Computed values

When the reaction O-AlEt2* + H2 → O-AlHEt* + C2H6 (co-reactant's ligand exchange; following O-H* + AlEt3 → O-AlEt2* + C2H6; the grafted Al is bonded to one O and one OH of the surface) on α-cristobalite SiO2(101) with a single-silanol surface concentration of 4.9 × 10¹⁴ cm⁻² (simulation cell of area 1.63 nm²) is calculated with r2SCAN+rVV10, the final-state Al–H bond length (new bond) is 1.59 angstrom.